HSE06 run on intermetallic Mg6YTi in No. 123, La_{Y} defect, 1 in 4 finished: DOS near EF (about ±0.4 eV) = 0.480 states/eV per atom, electron spin polarization in an energy window around EF = -15.52 %, total spin moment per cell = 10.92 Bohr magnetons, largest on-site spin moment = 1.885 Bohr magnetons
HISS run on Nb2WMoSe8 in P3m1, Cr substituting for Nb (site 1 of 2), 1 in 8 finished: total spin moment per cell = 1.071 Bohr magnetons, largest on-site spin moment = 3.124 Bohr magnetons
BLYP run on AgS2Sb in No. 2, Cd_{Ag} defect (2-fold site), 1 in 8 (remark: doubtful: it includes the strain energy of another functional's geometry) finished: energy of substitution = 0.48 eV
GAM run on intermetallic Ba4CuPt7 in No. 20, middle pair finished: DOS near EF (about ±0.4 eV) = 0.426 states/eV per atom
MACE-MPA-0 (machine-learned potential) run on Nb3Al2C (niobium aluminum carbide) in No. 213, P_{C} defect, 1 in 4 finished: energy of substitution = 0.14 eV
MACE-MPA-0 (machine-learned potential) run on MnNi3Se4 (manganese nickel selenide) in No. 215 finished: E_form = -0.34 eV/atom
PET-MAD-S 1.6+D3(BJ) (machine-learned potential) run on TaOsSb (tantalum osmium antimonide) in No. 216 finished: isotropic aggregate VP = 4.718 km/s, aggregate shear-wave velocity VS = 2.510 km/s, Debye characteristic temperature from elastic data = 310.2 K
MACE-MPA-0+D3(BJ) (machine-learned potential) run on InGa6P7 (indium gallium phosphide) in No. 160, In_{P}[0] defect (site 4 of 7), 42-atom cell, from the pure elements finished: formation enthalpy = 2.39 eV
optB88-vdW run on intermetallic YAuAgAl in No. 216 (remark: doubtful: it includes the strain energy of another functional's geometry) finished: E_form = -0.60 eV/atom
r²SCAN run on Al2O4Zn spinel, Se_{Al} defect, 1 in 16 finished: total spin moment per cell = 1 Bohr magnetons, largest on-site spin moment = 0.378 Bohr magnetons
PBEsol run on CaIr2GaSi (calcium iridium gallium silicide), film with its surfaces parallel to the (100) planes, about 8 Å thick (on the ordered crystal's own axes) finished: cell parameter a = 4.100 Å, cell length b = 10.13 Å, mean nearest-neighbour distance = 2.511 Å, thickness d from the bottommost to the topmost atom = 6.283 Å
PET-MAD-S 1.6 (machine-learned potential) run on GeHgSb2 in No. 122, Al_{Ge} defect, 1 in 10 finished: energy of substitution = -0.59 eV
r²SCAN run on ZrVS4 (zirconium vanadium sulfide) in No. 7, (010) surface, 18.1 Å film finished: mean nearest-neighbour distance = 2.359 Å, distance between the top and bottom atomic planes of the slab = 18.00 Å, min. internuclear distance = 2.154 Å
HSE06 run on Pt4Ni in I4/m finished: largest on-site spin moment = 1.415 Bohr magnetons
HSE06 run on Rb2CdCl2Br2 in I4/mmm, neutral Cu interstitial, 35-atom cell, from the pure elements (remark: doubtful: it includes the strain energy of another functional's geometry) finished: formation enthalpy = 2.05 eV
HSE06 run on intermetallic Hf2Au3 in No. 129, (100) surface, 3.5 Å film finished: vacuum work function = 4.10 eV